Calculated properties

compound	symmetry	system	functional	remark	density of states N(E) averaged over approximately E_F ± 0.2 eV [states/eV per atom]
Nb3Ir3Ge2Si	P-62m	-	HSE06 hybrid DFT	doubtful: the average over energy may be far from the value at the Fermi level itself, and can even change the other way	0.520
LaOs2Ge2	I4/mmm	constrained to the PuOs2Ge2 lattice	MGGAC	-	0.515